DFT results

Task: estimate the RPBE on r2SCAN geometries result for Fe on Pt's site at the coherent twin boundary on (111) in Pt (Fm-3m) (remark: not checked against measurements).
Answer: segregation energy (on the site nearest the fault plane, negative if bound) 0.013 eV and segregation energy (on the lowest site near the fault, negative if bound) -0.020 eV

Task: estimate the r2SCAN on HSE06 geometries result for the P(Si)-B(Si) complex in disilicon dinitride oxide (Cmc21) (charge +1, spin 1/2, about C1 symmetry, nucleus: N with 3 Si at 1.70 to 1.75 Å, 2.74 Å from the atom with the most spin) (remark: not fully relaxed; in a test radical the isotropic part was over 25% off the all-electron value).
Answer: isotropic ¹⁴N hyperfine coupling a 5.52 MHz and axial ¹⁴N hyperfine coupling b (A∥ = a + 2b) 2.91 MHz